compound	space group	functional	result	measured
BaPb2	Pnma	DFT-r2SCAN	ρ_calc 7.87 g cm⁻³; signed distance to the hull of all other phases (positive above) 28 meV atom⁻¹; atomisation energy per atom 3.18 eV/atom	-
Hf6CN5	C2/m	DFT-r2SCAN	ρ_calc 13.58 g cm⁻³; signed distance to the hull of all other phases (positive above) 11 meV atom⁻¹; atomisation energy per atom 7.60 eV/atom; density of states at the Fermi level 0.25 per eV per atom	-
HgAu2SnS4	C2/m	DFT-r2SCAN	ρ_calc 7.18 g cm⁻³; atomisation energy per atom 3.03 eV/atom	-
Cs2Ba4Zn5Sn29	R3	r2SCAN+rVV10	ρ_calc 5.90 g cm⁻³; signed distance to the hull of all other phases (positive above) -5 meV atom⁻¹; atomisation energy per atom 3.31 eV/atom	-
Pa2PbC	P-3m1	DFT-r2SCAN	ρ_calc 12.98 g cm⁻³; signed distance to the hull of all other phases (positive above) 36 meV atom⁻¹; atomisation energy per atom 6.15 eV/atom; density of states at the Fermi level 1.01 per eV per atom	-
RbBa4Zr4N8F	I4/mmm	DFT-r2SCAN	ρ_calc 5.49 g cm⁻³; signed distance to the hull of all other phases (positive above) 21 meV atom⁻¹; atomisation energy per atom 5.60 eV/atom	-
ordered CdAs0.5P0.5	P2_12_12_1	r2SCAN+rVV10	ρ_calc 6.13 g cm⁻³; signed distance to the hull of all other phases (positive above) 36 meV atom⁻¹; atomisation energy per atom 2.44 eV/atom	-
SnNb2O4	R3m	r2SCAN+rVV10	ρ_calc 5.89 g cm⁻³; signed distance to the hull of all other phases (positive above) 229 meV atom⁻¹; atomisation energy per atom 6.26 eV/atom; density of states at the Fermi level 0.13 per eV per atom	-
KNaCuAsSe4	I-4	r2SCAN+rVV10	ρ_calc 4.14 g cm⁻³; signed distance to the hull of all other phases (positive above) 12 meV atom⁻¹; atomisation energy per atom 3.17 eV/atom	-
LiMg6Ga3	P6_3mc	DFT-PBEsol	ρ_calc 3.00 g cm⁻³; signed distance to the hull of all other phases (positive above) 45 meV atom⁻¹; density of states at the Fermi level 0.39 per eV per atom	-
DySb2AsSe5S	P21/m	r2SCAN+rVV10	ρ_calc 5.85 g cm⁻³; signed distance to the hull of all other phases (positive above) 41 meV atom⁻¹	-
SnSi7N10	P21/m	DFT-r2SCAN	ρ_calc 3.37 g cm⁻³; signed distance to the hull of all other phases (positive above) 67 meV atom⁻¹; atomisation energy per atom 5.75 eV/atom	-
Cu3Ta2O8	P-1	DFT-r2SCAN	ρ_calc 7.53 g cm⁻³; signed distance to the hull of all other phases (positive above) 39 meV atom⁻¹; atomisation energy per atom 5.85 eV/atom	-
TaS3	C2/m	r2SCAN+rVV10	ρ_calc 5.86 g cm⁻³; signed distance to the hull of all other phases (positive above) -57 meV atom⁻¹; atomisation energy per atom 5.32 eV/atom; density of states at the Fermi level 0.10 per eV per atom	TaS3 (monoclinic, P21/m): density 6.2 g/cm³ (X-ray diffraction)
CoBe4Al	P-6m2	DFT-r2SCAN	ρ_calc 3.80 g cm⁻³; signed distance to the hull of all other phases (positive above) 93 meV atom⁻¹; atomisation energy per atom 4.15 eV/atom; density of states at the Fermi level 0.09 per eV per atom	-
NbVN	P4/nmm	DFT-PBEsol	ρ_calc 7.66 g cm⁻³; signed distance to the hull of all other phases (positive above) 105 meV atom⁻¹; density of states at the Fermi level 0.47 per eV per atom	-
ordered KHg0.5Cd0.5Sb	P-6m2	r2SCAN+rVV10	ρ_calc 5.26 g cm⁻³; signed distance to the hull of all other phases (positive above) 14 meV atom⁻¹; atomisation energy per atom 2.05 eV/atom; density of states at the Fermi level 0.02 per eV per atom	-
Cu4Au3	Immm	DFT-r2SCAN	ρ_calc 14.20 g cm⁻³; signed distance to the hull of all other phases (positive above) 4 meV atom⁻¹; atomisation energy per atom 3.74 eV/atom; density of states at the Fermi level 0.28 per eV per atom	-
NaLiYScSeS3	R3m	DFT-r2SCAN	ρ_calc 3.36 g cm⁻³; atomisation energy per atom 4.80 eV/atom	-
CoPtSi	Pnma	DFT-r2SCAN	ρ_calc 12.53 g cm⁻³; signed distance to the hull of all other phases (positive above) 77 meV atom⁻¹; atomisation energy per atom 5.49 eV/atom; density of states at the Fermi level 0.37 per eV per atom	-
ScAl14N15	Cmc21	DFT-r2SCAN	ρ_calc 3.30 g cm⁻³; signed distance to the hull of all other phases (positive above) 30 meV atom⁻¹; atomisation energy per atom 5.84 eV/atom	-
MnRhSn	P6_3/mmc	DFT-r2SCAN	ρ_calc 9.21 g cm⁻³; signed distance to the hull of all other phases (positive above) 26 meV atom⁻¹; atomisation energy per atom 4.38 eV/atom; density of states at the Fermi level 0.38 per eV per atom	-
γ-InSe	-	r2SCAN+rVV10	ρ_calc 5.47 g cm⁻³; signed distance to the hull of all other phases (positive above) -42 meV atom⁻¹; atomisation energy per atom 3.33 eV/atom	density 5.59 g/cm³ (rhombohedral)
InSnI3	R3c	r2SCAN+rVV10	ρ_calc 4.67 g cm⁻³; signed distance to the hull of all other phases (positive above) 57 meV atom⁻¹; atomisation energy per atom 2.53 eV/atom	-